First-principles data

Q: What does PBEsol give for α-Ta2C [#164] (face: (0 1 1), rich: C)?
A: The surface energy of the lowest termination of (011) at the C-rich limit is 2.82 J/m² and the work function of the lowest termination of (011) at the C-rich limit is 4.49 eV.